loss of one H atom from adsorbed CHCHCCHO to the Ru(10$\bar{1}$5) surface, leaving CHCHCCO* and H*
functional: harmonic transition-state theory on optB88-vdW//rev-vdW-DF2
remark: the same calculation in rev-vdW-DF2 missed its lab check on barriers
log10 of the forward rate constant in s⁻¹ (200 °C): 6.3
log10 of the forward rate constant in s⁻¹ (300 °C): 7.6
log10 of the forward rate constant in s⁻¹ (400 °C): 8.5
log10 of the backward rate constant in s⁻¹ (300 °C, per site at unit coverages): 6.2

a free-standing (-111) film of 6 cation layers cut from monoclinic (P21/c) HfO2, bare, doped with 1 La for Hf and 1 interstitial H per 44 Å² cell, dopants in the middle layers
functional: r2SCAN on r2SCAN+rVV10 geometries
remark: not checked against measurements
solution energy (taking up hexagonal La2O3 and H2O and giving off monoclinic HfO2): 1.089 eV per La
magnitude of the change on doping in the vacuum-level step: 0.63 eV

free-standing α-Al$_{2}$O$_{3}$(0001) slab (corundum, R$\bar{3}$c) with 8 cation layers, indexed on a 4.8 × 4.8 × 13.0 Å cell, at +2% biaxial strain, bare
functional: one-shot HSE06 on r2SCAN+rVV10 orbitals and geometries
remark: not checked against measurements; the k-mesh can miss a band edge
ionisation energy (mean of both faces): 7.80 eV
electron affinity (mean of both faces): 1.29 eV
calculated band gap (counting any surface states): 6.5 eV

the reaction AlHCl2* → AlCl2* + H* on Al-terminated RuAl(100)
functional: optB88-vdW//rev-vdW-DF2
remark: the same calculation in rev-vdW-DF2 missed its lab check
activation barrier from the adsorbed reactant: 1.11 eV
energy of the transition state relative to the gas-phase reactant: -1.41 eV

Hf(OiPr)4 adsorbed on bare Cu(111), coverage 0.67 per nm², intact
functional: r2SCAN+rVV10
deformation energy of the surface: 0.12 eV
deformation energy of the adsorbate: 0.36 eV
interaction energy of the deformed adsorbate and surface: -2.46 eV
nonlocal dispersion term of the adsorption energy: -1.18 eV

single hydrogen atom at an oxygen vacancy site in amorphous In-Ga-Zn oxide, cation ratio In:Ga:Zn = 2:1:3, charge +1, with H bonded to Zn at 1.66 Å, Zn at 1.72 Å, and 2.77 Å from the nearest O
functional: DFT-r2SCAN
remark: a learned potential made the glass; this method's wavenumbers just missed their lab check
highest harmonic wavenumber of H: 1484 cm-1
Bader charge of H: -0.43 e

F-terminated m-HfO$_{2}$($\bar{1}$11) (18.3 F nm⁻²), reaction Hf(HCOO)4* → Hf vacancy + Hf(HCOO)4(g) at a top Hf atom (originally bonded to already come out onto the surface, 6.3 Å from its site, and has 6 F), in a rebuilt form of the surface, 1.31 nm² cell
functional: RPBE//r2SCAN+rVV10
remark: not checked against measurements; the surface has many rebuilt forms, and lower ones may exist; the surface is metastable, as it has a lower form
desorption energy of the etch product: 0.90 eV

amorphous phase of In-Ga-Zn-O with 1:3:2 cation stoichiometry, In atom (bonded to 6 O at 2.16 to 2.30 Å), defect-free, quenched sample 1
functional: r2SCAN with semicore states
remark: such values missed their lab check, which had only other elements; a learned potential made the glass
quadrupole coupling C_Q of ¹¹⁵In: 135 MHz

monoclinic (P21/c) Hf0.5Zr0.5O2 with C on 12.5% of the cation sites, stress-free, one quasi-random Hf14Zr14C4O64 cell
functional: HSE06 on r2SCAN+rVV10 geometries
remark: not checked against measurements
highest filled level relative to the polar Pca21 phase's (aligned at the anions): 0.72 eV
lowest empty level relative to the polar Pca21 phase's (aligned at the anions): 0.11 eV

Gd/Sc co-doped HfO$_{2}$ (3.12/3.12 cat.%, antipolar o-phase, Pbca) with 1.56% of its O sites vacant for charge balance, stress-free, one quasi-random Hf30GdScO63 cell
functional: r2SCAN+rVV10
effective coordination number of Gd: 6.9
mean bond length of Gd: 2.333 Å
effective coordination number of Hf: 6.7
mean bond length of Hf: 2.126 Å
effective coordination number of Sc: 6.8
mean bond length of Sc: 2.170 Å

a (110) superlattice of rutile TiO2 and ZrO2, 2 and 2 cation planes in turn, stress-free, space group P-1, the ideal rutile cell's axes a ≤ b
functional: DFT-PBEsol
remark: the same calculation in PBEsol on the r2SCAN+rVV10 structure missed its lab check
optical permittivity along a: 5.51
optical permittivity along b: 5.48
optical permittivity along c: 6.42

dipolar dissociation (DD) channel e⁻ + FeH$_{2}$(CO)$_{2}$ → H⁻ + [FeH(CO)$_{2}$]⁺ + e⁻ (gas phase)
functional: B2GP-PLYP-D3(BJ)//ωB97X-D3(BJ)
remark: not checked against measurements; a ground state's spin is unsure; spin-contaminated; a structure keeps a stray imaginary mode
thermochemical threshold energy at 0 K: 9.39 eV